Simulation summary

formula	method	dTS(Ta-N), breaking bond [Å]	ν_imag of the transition state (magnitude, slab frozen) [cm^-1]	Bader charge on the adsorbate in the transition state (net) [e]	zero-point energy correction to the forward activation energy [eV]
reaction Ta((CH3)3CN)(N(CH3)2)2* → Ta((CH3)3CN)(N(CH3)2)* + N(CH3)2* on N-terminated ε-TaN(10-11)	rev-vdW-DF2	3.23	79	-0.52	-0.02